Simulation summary

Calculations on Ba₃SrMg₂Te₂O₁₂ (space group R3m) with r²SCAN yield an ab-plane hole mass of 2.1 m₀ and a m*_h,∥c of 2.1 m₀.